Calculated properties

One impact of a neutral 25 eV Cl atom on monoclinic-phase HfO₂(1̄11) without adsorbates (0° incidence, aim 0.1 Å from the highest Hf atom, line of flight 1.69 Å from O at 0 Å and 0.10 Å from Hf at −0.9 Å relative to the top, T_slab = 0 K) was studied in r2SCAN molecular dynamics (remark: the total energy wasn't well conserved; one trajectory, not a mean), where its kinetic energy of the retained atoms at the end of the 539 fs run equals 4.26 eV, its potential-energy increase ΔEp in the final frame, at 539 fs equals 4.72 eV and its heat carried away to the surrounding material via damping during the entire 539 fs simulation equals 6.51 eV.
Within rev-vdW-DF2, an ordered monolayer of the thiol C4H10S (R-SH → RS* + H*, R = butyl, H* on a surface anion) on bare tetragonal SrTiO3(001), TiO2-ended (grafting density 4.95 molecules/nm², 3 per simulation cell) (remark: this kind of calculation missed its lab check; such changes were mostly too negative; protons moved, so the layer isn't quite the equation's product) is found to have a work function shift ΔΦ on coating (vacuum-level step, excluding band bending) of -0.27 eV.
Within HSE06 on r2SCAN+rVV10 geometries, anatase-phase TiO₂ in which carbon replaces 1 of the titanium atoms in 16 formula units (P1 crystal, free of mechanical stress) (remark: not checked against measurements) is found to have a theoretical E_gap of 3.68 eV.
Within DFT (r2SCAN), Ge on a lattice site adjacent to Te on a lattice site in Si (spin magnetic moments of 0 and 1 μB in charge states +2 and +1, respectively) (remark: such values missed their lab check) is found to have a 0 K emission peak width (FWHM) for capture of a CBM electron by the +2 charge state of 0.06 eV and a free-to-bound emission linewidth at 0 K (hole capture in charge state +1) of 0.07 eV.
Within DFT (r2SCAN), a Zn atom (bonded to 3 O; to 4 O without the defect; 1.61 Å from the defect) at an O vacancy (charge 0; the missing O was bonded to 1 Ga and 3 Zn; nearest metals Zn at 1.5 Å, Zn at 1.6 Å, Zn at 1.9 Å, Ga at 1.9 Å and Zn at 3.7 Å) in amorphous Ga-Zn oxide (Ga:Zn = 1:1) (remark: such values missed their lab check; a learned potential made the glass) is found to have a ⁶⁷Zn NQCC (C_Q) of -16.7 MHz and an asymmetry parameter of the nuclear quadrupole interaction of 0.35.
SiHCl₂ adsorbed on the CH₂CHCH₂-precovered Si-terminated NiSi₂(111) surface (5.2 CH₂CHCH₂/nm²) (surface cell area 1.15 nm²) was studied in r2SCAN+rVV10//rev-vdW-DF2 (remark: the same calculation in rev-vdW-DF2 missed its lab check on clean surfaces; the surface itself rearranges; the layer has a lower arrangement that the search missed; the search may have missed a lower arrangement of the layer), where its formation energy relative to HCl(g), SiH₄(g) and H₂(g) equals -1.64 eV and its change in E_ads with respect to the pristine surface (positive = less strongly bound) equals 0.93 eV.
the reaction CCHCC* → CCCC* + H* on Al/Ru-terminated RuAl(110) was studied in RPBE//rev-vdW-DF2 (remark: not checked against measurements), where its ΔrE for separately adsorbed species equals 0.33 eV.
Within binary-encounter-Bethe (BEB) theory on G0W0 levels//ωB97X-D3(BJ), gaseous AlMe(NH2) (name: amido(methyl)aluminium) (remark: not checked against measurements) is found to have a total electron impact ionisation cross-section at 8 eV of 0.0808 Å², a total electron impact ionisation cross-section at 10 eV of 0.484 Å², a total electron impact ionisation cross-section at 12 eV of 1.17 Å², a total electron impact ionisation cross-section at 15 eV of 2.39 Å², a total electron impact ionisation cross-section at 20 eV of 4.67 Å² and a total electron impact ionisation cross-section at 30 eV of 7.54 Å².
Within harmonic transition-state theory on r2SCAN+rVV10//rev-vdW-DF2, the transfer of one chlorine atom from Si₂Cl₆* to the surface, leaving SiCl₂SiCl₃*, on NiSi(111) (Ni/Si-terminated, 1.7 preadsorbed CH₂CHCH₂/nm²) (surface cell area 1.16 nm²) (remark: the same calculation in rev-vdW-DF2 missed its lab check on clean surfaces' barriers; may be too fast, as any rise to the separated fragments isn't counted) is found to have a base-10 logarithm of the forward reaction rate constant in s⁻¹ at 200 °C of 5.1, a base-10 logarithm of the forward reaction rate constant in s⁻¹ at 300 °C of 6.4, a base-10 logarithm of the forward reaction rate constant in s⁻¹ at 400 °C of 7.3 and a log10(sr) at 300 °C, with sr the reactive sticking coefficient without blocking by the layer of -5.3.
Within HSE06 on r2SCAN geometries, an O atom (bonded to 1 In, 1 Ga and 2 Zn; 2.91 Å from the defect) at interstitial H (charge -1; as H on metal; nearest metals In at 1.8 Å, Zn at 1.9 Å, Ga at 2.7 Å, Zn at 2.8 Å and In at 3.6 Å) in amorphous indium gallium zinc oxide with an atomic ratio of In:Ga:Zn = 2:1:2 (remark: such values missed their lab check; a learned potential made the glass; usually not the lowest form at this charge; includes a lasting rearrangement of the glass) is found to have a C_Q (e²qQ/h) of ¹⁷O of -3.04 MHz.
the SiF₃-OAl(OH)₃⁻ Si-O bond cleaved by OH⁻ in water (cluster model of Al silicate) (3 additional explicit water molecules, 1 M etchant, associative mechanism) was studied in ωB97M-V/SMD//B3LYP-D4 (remark: this method missed its lab check; continuum solvation is poor at so high a charge; includes the metal's uptake of water; the metal may hold too few waters; forms with a further bridge, which can be much lower, were left out), where its reactant complex (RC) electronic energy relative to infinitely separated reactants equals -70.8 kJ/mol, its relative electronic energy of TS1 (Si–O bond forming, separated reactants = 0) equals -52.3 kJ/mol, its ΔE_elec of the first intermediate (adduct) vs. separated reactants equals -42.8 kJ/mol, its electronic energy of the transition state involving 2 hydrogen transfers (TS2) referenced to the infinitely separated reactants equals -39.9 kJ/mol, its electronic energy of the second intermediate (adduct) relative to the isolated reactants equals -132.3 kJ/mol and its ΔE_elec of the third TS (2 H transfers) relative to the isolated reactants equals -49.5 kJ/mol.
Within LAK on r2SCAN geometries, a Zn atom (bonded to 4 O; 3.72 Å from the defect) at an O vacancy holding two H (charge 0; as two H on metals; the missing O was bonded to 4 Zn; nearest metals Zn at 1.6 Å, Zn at 2.1 Å, Zn at 2.1 Å, Zn at 2.7 Å and Zn at 3.5 Å) in amorphous oxide of Ga and Zn in the atomic ratio 1:5 (remark: such values missed their lab check; a learned potential made the glass; includes a lasting rearrangement of the glass) is found to have a ⁶⁷Zn NQCC (C_Q) of 30.1 MHz.
Within DFT (r2SCAN), Ti on Zr's site next to interstitial O in monoclinic ZrO2 (P21/c) (charge 0, atom: Ti with 7 O at 1.88 to 2.35 Å, part of the defect) is found to have a ground-state Bader charge of Ti of 2.30 e.
Within CCSD(T)//ωB97X-D3(BJ), gaseous GeCl3(OSiH3) (name: trichloro(siloxy)germane) (remark: not checked against measurements; the ion is at best metastable) is found to have an adiabatic IP of 10.60 eV.
a shorted metal-ferroelectric-metal structure of Pca2_1 Hf₀.₅Zr₀.₅O₂(111) with Ru(0001) as top and bottom electrodes (6-cation-plane ordered-alloy film, hcp Ru electrodes strained to the film's in-plane lattice, abrupt monodomain model, P referenced to cubic fluorite, top electrode's interfacial plane replaced by Nb, polarization directed away from the top interface) was studied in PBEsol with a finer k-mesh on r2SCAN+rVV10 geometries (remark: the same calculation in HSE06 missed its lab check), where its electron SBH at the interface on the tail side of the polarization vector equals 0.79 eV, its electron barrier height for polarization directed toward the interface equals 1.72 eV, its p-type Schottky barrier with polarisation pointing away from the interface equals 3.24 eV and its hole barrier Φh at the interface with positive bound polarization charge equals 2.31 eV.
Within DD-PBE0 on HSE06 geometries, Pt replacing Al in AlN (charge -2, spin 1/2, about C1 symmetry, nucleus: Al with 4 N at 1.80 to 1.91 Å, 3.0 Å from the atom with the most spin) (remark: the isotropic part lacks core polarization) is found to have an isotropic component of the aluminum-27 hyperfine interaction of 18.8 MHz and an axial part b of the aluminum-27 hyperfine interaction (A∥ = A_iso + 2b) of 1.65 MHz.